Computed values

compound	space group	functional	result
K2NpSnBr8	P2/m	r2SCAN+U	site moments (Np) 3.00 μB
α-SrAl2O4	-	DFT (r2SCAN)	mean Bader charge (Sr) 1.66 e; mean Bader charge (Al) 2.56 e; mean Bader charge (O) -1.69 e